Calculated properties

compound  space group  case  functional  remark  result  measured
Ba2SrCaAg  P4/mmm  -  hybrid DFT (HSE06)  -  calculated band gap Eg 0.00 eV  -
HfV2TaC4  Pmm2  -  SOGGA  -  E_form -0.61 eV per atom  -
zinc-blende MgSe  F-43m  -1.6% biaxial strain in the (001) plane  hybrid DFT (HSE06)  -  calculated band gap Eg 3.66 eV  unstrained MgSe (zincblende, F-43m): band gap = 4.0 eV
Y3PdAg2  P4/mmm  under 1 GPa pressure  DFT (r2SCAN)  -  frequency of the lowest Γ-point optical mode (negative values denote imaginary frequencies) 58.84 cm^-1  -
Na2Pd3O4  Immm  -1% uniaxial strain along [001]  MACE-MPA-0 (machine-learned potential)  -  strain energy Es 0.557 meV atom⁻¹; uniaxial tensile stress (negative in compression) -1.429 GPa  -
ordered Zr0.5Ti0.5O2  C2  (001)-plane biaxial strain: +3%, cell clamped out of plane  PBEsol+DMFT  -  maximum PM-phase persistent d-shell moment 0.047 μ_B; max. d-shell μ_inst 1.169 μ_B  -
CsKSe  R-3m  -  DFT (r2SCAN)  -  average volume per atom 44.0 Å³/atom  -
CsKSn2O3  C2  -  DFT-PBEsol  -  shear sound speed (polycrystalline) 1.662 km s⁻¹; θD^el 192.3 K  -
NiZrO3  R-3  -  MACE-MPA-0 (machine-learned potential)  without LO-TO splitting  ω_max(Γ) 622 cm^-1  -
Hf2TaVC4  I4/mmm  -  DFT-PBEsol  -  average volume per atom 11.1 Å³/atom  -
Cs2AgScBr6  Fm-3m  -  DFT (r2SCAN)  -  average volume per atom 33.4 Å³/atom  -
CsScGeBr3Cl3  P1  -  DFT (LDA)  -  calculated band gap Eg 2.85 eV  -
Sc2O2Te  P-3m1  -  PET-OMAD-S (machine-learned potential)  -  c44 70.90 GPa; isotropic Poisson ratio (VRH) 0.294; longitudinal wave velocity of the polycrystalline aggregate 6.124 km s⁻¹; shear sound speed (polycrystalline) 3.306 km s⁻¹; θD^el 440.2 K  -
Ga4Al3N7  R3m  -  hybrid DFT (HSE06)  -  calculated direct band gap 3.608 eV  -
BeInAlSe2S2  C2  -  mBEEF  -  average volume per atom 22.9 Å³/atom  -
ordered In0.25Ga0.5Al0.25Sb0.5As0.5  Amm2  -  DFT (LDA)  -  calculated band gap Eg 0.00 eV  -
HgPbCl6  R-3  -  RS-DDH  -  calculated direct band gap 1.959 eV  -
ordered Rb1.5K0.5N2F  Cm  -  hybrid DFT (HSE06)  -  average volume per atom 21.4 Å³/atom  -
In6P2AsSb3  P3m1  -  PET-OMat-S (machine-learned potential)  -  bulk modulus 42 GPa  -
CaVO3  R3c  at the lattice parameters of CaNbO3  PBEsol+DMFT  -  maximum PM-phase persistent d-shell moment 0.936 μ_B; max. d-shell μ_inst 1.559 μ_B  -
lithium borocarbide  P-6m2  -  DFT-PBEsol  -  average volume per atom 7.6 Å³/atom  -
Ba2Er2O5  C2/m  (010) in-plane biaxial strain of +0.75%  DFT (r2SCAN)  -  net magnetization 0.67 μB per atom  -
Na4RaP2  R-3m  -  PET-MAD-S 1.6+D3(BJ) (machine-learned potential)  -  bulk modulus 33 GPa  -
SrThBr6  R-3  (0001) in-plane biaxial strain of -1%  DFT-PBEsol  -  ε(0) 8.1  -